Computed values

PBE0-D3(BJ)//ωB97X-D3(BJ) gives the electron-induced ion-pair dissociation of gaseous GaCl(PH3) into PH3⁺ and GaCl⁻ (remark: not checked against measurements) a thermochemical threshold energy at 0 K of 9.64 eV.
r2SCAN-D4//ωB97X-D3(BJ) predicts that gas-phase formation of a rearranged O2CH⁺ ion via e⁻ + Mn(O2CH)2 → Mn(O2CH) + O2CH⁺ + 2e⁻ (remark: not checked against measurements) has a thermochemical threshold energy at 0 K of 12.35 eV.
r2SCAN-D4//ωB97X-D3(BJ) predicts that e + GaH2I → H + GaHI+ + 2e (dissociative ionization, gas phase) (remark: not checked against measurements) has a thermochemical threshold energy at 0 K of 10.44 eV.
PBE0-D3(BJ)//ωB97X-D3(BJ) gives the electron-induced dipolar dissociation of gaseous ReO2(OH) into ReO2⁺ and OH⁻ (remark: not checked against measurements; a ground state's spin is unsure) a thermochemical threshold energy at 0 K of 12.77 eV.
PBE0-D3(BJ)//ωB97X-D3(BJ) predicts that the gas-phase dissociative ionization e⁻ + AsH(NMe2) → As(NMe2) + H⁺ + 2 e⁻ (remark: not checked against measurements; a ground state's spin is unsure) has a thermochemical threshold energy at 0 K of 16.49 eV.
r2SCAN-D4//ωB97X-D3(BJ) gives dissociative electron attachment to gas-phase SeH(SH) forming SH⁻ and SeH (remark: not checked against measurements) a thermochemical threshold energy at 0 K of 0.13 eV.
B2GP-PLYP-D3(BJ)//ωB97X-D3(BJ) gives the gas-phase dissociative electron attachment e⁻ + Si(CH2tBu)(OMe)3 → Si(OMe)3⁻ + CH2tBu (remark: not checked against measurements) a thermochemical threshold energy at 0 K of 2.66 eV.
ωB97M-V//ωB97X-D3(BJ) predicts that the gas-phase dissociative ionization e⁻ + CuH(dmap) → CuH + dmap⁺ (rearranged) + 2 e⁻ (dmap: 1-dimethylamino-2-propoxo) (remark: not checked against measurements) has a thermochemical threshold energy at 0 K of 7.43 eV.
B2GP-PLYP-D3(BJ)//ωB97X-D3(BJ) predicts that dissociative electron ionisation of an isolated N2O molecule giving neutral N2, O⁺ and 2 outgoing electrons (parent molecule: nitrous oxide) (remark: this method's mean absolute error is over its lab check's limit) has a thermochemical threshold energy at 0 K of 15.35 eV.
r2SCAN-D4//ωB97X-D3(BJ) predicts that the gas-phase dissociative ionization e⁻ + Sn(NH2)4 → Sn(NH2)3⁺ + NH2 + 2 e⁻ (remark: not checked against measurements; a structure keeps a stray imaginary mode) has a thermochemical threshold energy at 0 K of 9.57 eV.
B2GP-PLYP-D3(BJ)//ωB97X-D3(BJ) gives the gas-phase ion-pair formation e⁻ + TeCl(NMe2) → Te(NMe2)⁺ + Cl⁻ + e⁻ (remark: not checked against measurements) a thermochemical threshold energy at 0 K of 6.57 eV.
CCSD(T)//ωB97X-D3(BJ) predicts that the gas-phase dissociative ionization e⁻ + GaMe(OEt) → Ga(OEt) + CH3⁺ + 2 e⁻ (remark: not checked against measurements) has a thermochemical threshold energy at 0 K of 10.68 eV.
PBE0-D3(BJ)//ωB97X-D3(BJ) gives dissociative electron attachment to gas-phase Si(SH)2 forming SH⁻ and Si(SH) (remark: not checked against measurements) a thermochemical threshold energy at 0 K of 1.34 eV.
r2SCAN-D4//ωB97X-D3(BJ) predicts that the CFClI + Cl⁻ channel of DEA to gaseous CFCl2I (remark: not checked against measurements) has a thermochemical threshold energy at 0 K of -0.59 eV.
ωB97M-V//ωB97X-D3(BJ) gives the gas-phase dissociative ionization e⁻ + GaCl(NMe2) → Ga(NMe2)⁺ + Cl + 2 e⁻ (remark: not checked against measurements) a thermochemical threshold energy at 0 K of 9.79 eV.
CCSD(T)//ωB97X-D3(BJ) gives dissociative electron attachment to gas-phase YH2(NH2) forming NH2⁻ and YH2 (remark: not checked against measurements) a thermochemical threshold energy at 0 K of 3.70 eV.
B2GP-PLYP-D3(BJ)//ωB97X-D3(BJ) gives neutral loss of N2 on electron ionization of gaseous Co(CO)2(NO)(N2) (products: Co(CO)2(NO)⁺ + N2 + 2 e⁻) (remark: not checked against measurements) a thermochemical threshold energy at 0 K of 7.98 eV.
CCSD(T)//ωB97X-D3(BJ) gives the reaction IrF2(NH2)(g) + e⁻ → IrF2(g) + NH2⁺(g) + 2e⁻ (remark: not checked against measurements) a thermochemical threshold energy at 0 K of 13.83 eV.
ωB97M-V//ωB97X-D3(BJ) predicts that the gas-phase dissociative ionization e⁻ + PdMe → Pd⁺ + CH3 + 2 e⁻ (remark: not checked against measurements) has a thermochemical threshold energy at 0 K of 9.95 eV.
B2GP-PLYP-D3(BJ)//ωB97X-D3(BJ) predicts that the gas-phase dissociative electron attachment e⁻ + HfCl(NMe2)2 → Hf(NMe2)2 + Cl⁻ (remark: not checked against measurements) has a thermochemical threshold energy at 0 K of 1.71 eV.
ωB97M-V//ωB97X-D3(BJ) predicts that the gas-phase dissociative ionization e⁻ + MoCp(OMe) → MoCp⁺ + OCH3 + 2 e⁻ (remark: not checked against measurements) has a thermochemical threshold energy at 0 K of 10.59 eV.
B2GP-PLYP-D3(BJ)//ωB97X-D3(BJ) predicts that the gas-phase dissociative ionization e⁻ + MoCpCl → MoCp⁺ + Cl + 2 e⁻ (remark: not checked against measurements) has a thermochemical threshold energy at 0 K of 11.12 eV.
r2SCAN-D4//ωB97X-D3(BJ) gives the gas-phase ion-pair formation e⁻ + GeMeBr → GeBr⁺ + CH3⁻ + e⁻ (remark: not checked against measurements) a thermochemical threshold energy at 0 K of 10.01 eV.
ωB97M-V//ωB97X-D3(BJ) predicts that the gas-phase dissociative electron attachment e⁻ + SeMeBr → SeMe⁻ + Br (remark: not checked against measurements) has a thermochemical threshold energy at 0 K of 0.43 eV.